First-principles data

Ba2ZnTeO6 (Fm-3m) was studied in harmonic phonons in HSE06 (as a correction to r2SCAN's), where its root-mean-square displacement of Ba along one axis at 298 K by HSE06 equals 0.076 Å and its mean frequency of Ba's vibrations by HSE06 equals 113 cm⁻¹.